Computed values

one Na atom adsorbed on bare β-Mo2N-type tetragonal W2N(001) was studied in transition-state theory on rev-vdW-DF2 (remark: the same calculation in r2SCAN+rVV10 missed its lab check on barriers; the surface is metastable, as it has a lower form; only a scale, as the barrier is under 3 kT), where its Γ_hop per path in the easiest direction at 400 °C equals 2e+11 s⁻¹.

Within transition-state theory on PBEsol with r2SCAN+rVV10's prefactor, a single Cu adatom on Au(111) under 3% of biaxial tension (remark: not checked against measurements) is found to have a Γ_hop per path in the easiest direction at 25 °C of 2.7e+10 s⁻¹ and a Γ_hop per path in the easiest direction at 100 °C of 6.9e+10 s⁻¹.

Within transition-state theory on rev-vdW-DF2 with r2SCAN+rVV10's prefactor, a lone Na adatom on F/Si(111) with every first-layer Si atom bearing one F (remark: the same calculation in r2SCAN+rVV10 missed its lab check on barriers; an idealized termination) is found to have a Γ_hop per path in the easiest direction at 25 °C of 3.3e+09 s⁻¹, a Γ_hop per path in the easiest direction at 100 °C of 1.3e+10 s⁻¹, a Γ_hop per path in the easiest direction at 250 °C of 6.6e+10 s⁻¹ and a Γ_hop per path in the easiest direction at 400 °C of 1.6e+11 s⁻¹.

Within transition-state theory on PBEsol with r2SCAN+rVV10's prefactor, a lone Pt adatom on an octahedrally coordinated (1T) PtSe2 monolayer (remark: the same calculation in r2SCAN+rVV10 missed its lab check on barriers; only a scale, as the barrier is under 3 kT) is found to have a Γ_hop per path in the easiest direction at 400 °C of 8.4e+10 s⁻¹.

Within transition-state theory on r2SCAN+rVV10, one adsorbed Co atom on a (0001)-oriented Ru substrate compressed by 1.5% along both in-plane directions (remark: not checked against measurements; only a scale, as the barrier is under 3 kT) is found to have a Γ_hop per path in the easiest direction at 400 °C of 1.5e+11 s⁻¹.

Within transition-state theory on r2SCAN+rVV10, an isolated Os adatom on Ir(111) (remark: this method missed its lab check on barriers; functionals disagree on its spin) is found to have a Γ_hop per path in the easiest direction at 25 °C of 460000 s⁻¹, a Γ_hop per path in the easiest direction at 100 °C of 1e+07 s⁻¹, a Γ_hop per path in the easiest direction at 250 °C of 3.4e+08 s⁻¹ and a Γ_hop per path in the easiest direction at 400 °C of 2.4e+09 s⁻¹.

Within transition-state theory on r2SCAN+rVV10 with PBEsol's prefactor, one adsorbed vanadium atom on the (110) surface of V (remark: this method missed its lab check on barriers; functionals disagree on its spin; the slab's magnetism may be an artefact; only a scale, as the barrier is under 3 kT) is found to have a Γ_hop per path in the easiest direction at 250 °C of 1.7e+11 s⁻¹ and a Γ_hop per path in the easiest direction at 400 °C of 3.1e+11 s⁻¹.

a single Mn adatom on one-layer MoTe2 was studied in transition-state theory on PBEsol with r2SCAN+rVV10's prefactor (remark: the same calculation in r2SCAN+rVV10 missed its lab check on barriers; a closer site of lower spin may have been missed), where its Γ_hop per path in the easiest direction at 25 °C equals 1.5e+07 s⁻¹, its Γ_hop per path in the easiest direction at 100 °C equals 1.9e+08 s⁻¹, its Γ_hop per path in the easiest direction at 250 °C equals 3.4e+09 s⁻¹ and its Γ_hop per path in the easiest direction at 400 °C equals 1.7e+10 s⁻¹.

an isolated Co adatom on 2 ML of pseudomorphic Cu on Rh(111) was studied in transition-state theory on PBEsol (remark: not checked against measurements; the added element's arrangement is assumed; only a scale, as the barrier is under 3 kT), where its Γ_hop per path in the easiest direction at 25 °C equals 6.8e+11 s⁻¹, its Γ_hop per path in the easiest direction at 100 °C equals 9.2e+11 s⁻¹, its Γ_hop per path in the easiest direction at 250 °C equals 1.3e+12 s⁻¹ and its Γ_hop per path in the easiest direction at 400 °C equals 1.6e+12 s⁻¹.

Within transition-state theory on rev-vdW-DF2 with r2SCAN+rVV10's prefactor, a single Pd adatom on bare NiSi(010), in the setting Pnma, whose b is the shortest axis (remark: the same calculation in r2SCAN+rVV10 missed its lab check on barriers; probably depends on the cell's size; the thin slab distorts; the surface is metastable, as it has a lower form) is found to have a Γ_hop per path in the easiest direction at 25 °C of 13000 s⁻¹, a Γ_hop per path in the easiest direction at 100 °C of 640000 s⁻¹, a Γ_hop per path in the easiest direction at 250 °C of 5.4e+07 s⁻¹ and a Γ_hop per path in the easiest direction at 400 °C of 6.4e+08 s⁻¹.

Within transition-state theory on HSE06//r2SCAN+rVV10 with r2SCAN+rVV10's prefactor, a single Na adatom on bare anatase TiO2(101) (remark: the same calculation in r2SCAN+rVV10 missed its lab check on barriers; the program warned about an electronic state) is found to have a Γ_hop per path in the easiest direction at 25 °C of 240 s⁻¹, a Γ_hop per path in the easiest direction at 100 °C of 27000 s⁻¹, a Γ_hop per path in the easiest direction at 250 °C of 5.8e+06 s⁻¹ and a Γ_hop per path in the easiest direction at 400 °C of 1.1e+08 s⁻¹.

an isolated Pt adatom on Ag(111) under 1.5% biaxial tensile strain was studied in transition-state theory on RPBE with r2SCAN+rVV10's prefactor (remark: not checked against measurements; only a scale, as the barrier is under 3 kT), where its Γ_hop per path in the easiest direction at 25 °C equals 2.8e+11 s⁻¹, its Γ_hop per path in the easiest direction at 100 °C equals 4.1e+11 s⁻¹, its Γ_hop per path in the easiest direction at 250 °C equals 6.4e+11 s⁻¹ and its Γ_hop per path in the easiest direction at 400 °C equals 8.2e+11 s⁻¹.

Within transition-state theory on rev-vdW-DF2 with r2SCAN+rVV10's prefactor, a single Sn atom adsorbed on 4H-SiC(0001) whose top-layer Si atoms each carry one H (remark: the same calculation in r2SCAN+rVV10 missed its lab check on barriers) is found to have a Γ_hop per path in the easiest direction at 25 °C of 5.5e+09 s⁻¹ and a Γ_hop per path in the easiest direction at 100 °C of 1.4e+10 s⁻¹.

Within transition-state theory on r2SCAN+rVV10, a lone S adatom on an octahedrally coordinated (1T) HfS2 monolayer (remark: this method missed its lab check on barriers) is found to have a Γ_hop per path in the easiest direction at 25 °C of 750 s⁻¹, a Γ_hop per path in the easiest direction at 100 °C of 82000 s⁻¹, a Γ_hop per path in the easiest direction at 250 °C of 1.7e+07 s⁻¹ and a Γ_hop per path in the easiest direction at 400 °C of 3.4e+08 s⁻¹.

Within transition-state theory on HSE06//r2SCAN+rVV10 with r2SCAN+rVV10's prefactor, a lone Au adatom on an octahedrally coordinated (1T) HfSe2 monolayer (remark: the same calculation in r2SCAN+rVV10 missed its lab check on barriers; the program warned about an electronic state; may depend on the cell and k-mesh) is found to have a Γ_hop per path in the easiest direction at 25 °C of 3.4e+09 s⁻¹, a Γ_hop per path in the easiest direction at 100 °C of 1.3e+10 s⁻¹ and a Γ_hop per path in the easiest direction at 250 °C of 5.7e+10 s⁻¹.

one Co adatom on 0.25 ML C/Cu(100) was studied in transition-state theory on r2SCAN+rVV10 (remark: not checked against measurements; the added element's arrangement is assumed), where its Γ_hop per path in the easiest direction at 25 °C equals 3.4e+08 s⁻¹, its Γ_hop per path in the easiest direction at 100 °C equals 2.3e+09 s⁻¹, its Γ_hop per path in the easiest direction at 250 °C equals 2e+10 s⁻¹ and its Γ_hop per path in the easiest direction at 400 °C equals 6.5e+10 s⁻¹.

a single S adatom on bare CoSi2(111), ending in a Si-Co-Si trilayer was studied in transition-state theory on r2SCAN+rVV10 (remark: this method missed its lab check on barriers), where its Γ_hop per path in the easiest direction at 25 °C equals 2.8e+08 s⁻¹, its Γ_hop per path in the easiest direction at 100 °C equals 1.9e+09 s⁻¹, its Γ_hop per path in the easiest direction at 250 °C equals 1.6e+10 s⁻¹ and its Γ_hop per path in the easiest direction at 400 °C equals 5.4e+10 s⁻¹.

an isolated Cu adatom on Mo(100) was studied in transition-state theory on RPBE with PBEsol's prefactor (remark: the same calculation in r2SCAN+rVV10 missed its lab check on barriers), where its Γ_hop per path in the easiest direction at 25 °C equals 510 s⁻¹, its Γ_hop per path in the easiest direction at 100 °C equals 50000 s⁻¹, its Γ_hop per path in the easiest direction at 250 °C equals 9.3e+06 s⁻¹ and its Γ_hop per path in the easiest direction at 400 °C equals 1.7e+08 s⁻¹.

Within transition-state theory on PBEsol, isolated Ag adatom on an h-BN monolayer (remark: the same calculation in r2SCAN+rVV10 missed its lab check on barriers; the prefactor is assumed, and may be tenfold off; only a scale, as the barrier is under 3 kT) is found to have a Γ_hop per path in the easiest direction at 25 °C of 4e+12 s⁻¹, a Γ_hop per path in the easiest direction at 100 °C of 5.5e+12 s⁻¹, a Γ_hop per path in the easiest direction at 250 °C of 8.5e+12 s⁻¹ and a Γ_hop per path in the easiest direction at 400 °C of 1.2e+13 s⁻¹.

an isolated Ni adatom on Co(0001) under 3% biaxial tensile strain was studied in transition-state theory on RPBE (remark: not checked against measurements), where its Γ_hop per path in the easiest direction at 25 °C equals 7.1e+09 s⁻¹, its Γ_hop per path in the easiest direction at 100 °C equals 2.3e+10 s⁻¹ and its Γ_hop per path in the easiest direction at 250 °C equals 9.1e+10 s⁻¹.

a V adatom on Pd(111) was studied in transition-state theory on RPBE with PBEsol's prefactor (remark: the same calculation in r2SCAN+rVV10 missed its lab check on barriers; functionals disagree on its spin; the slab's magnetism may be an artefact), where its Γ_hop per path in the easiest direction at 25 °C equals 1.8e+10 s⁻¹, its Γ_hop per path in the easiest direction at 100 °C equals 5.5e+10 s⁻¹ and its Γ_hop per path in the easiest direction at 250 °C equals 2e+11 s⁻¹.

a single Cr adatom on monolayer MoSe2 was studied in transition-state theory on HSE06//r2SCAN+rVV10 with r2SCAN+rVV10's prefactor (remark: the same calculation in r2SCAN+rVV10 missed its lab check on barriers), where its Γ_hop per path in the easiest direction at 25 °C equals 1.4e+10 s⁻¹, its Γ_hop per path in the easiest direction at 100 °C equals 4.4e+10 s⁻¹ and its Γ_hop per path in the easiest direction at 250 °C equals 1.6e+11 s⁻¹.

a single Cu adatom on monolayer WS2 under 1.5% of biaxial tension was studied in transition-state theory on PBEsol with r2SCAN+rVV10's prefactor (remark: the same calculation in r2SCAN+rVV10 missed its lab check on barriers), where its Γ_hop per path in the easiest direction at 25 °C equals 4.8e+07 s⁻¹, its Γ_hop per path in the easiest direction at 100 °C equals 4.8e+08 s⁻¹, its Γ_hop per path in the easiest direction at 250 °C equals 6.5e+09 s⁻¹ and its Γ_hop per path in the easiest direction at 400 °C equals 2.8e+10 s⁻¹.

a single Ni adatom on clean α-Al2O3(0001) was studied in transition-state theory on r2SCAN+rVV10 (remark: this method missed its lab check on barriers; functionals disagree on its spin), where its Γ_hop per path in the easiest direction at 25 °C equals 220000 s⁻¹, its Γ_hop per path in the easiest direction at 100 °C equals 6.5e+06 s⁻¹, its Γ_hop per path in the easiest direction at 250 °C equals 3.1e+08 s⁻¹ and its Γ_hop per path in the easiest direction at 400 °C equals 2.6e+09 s⁻¹.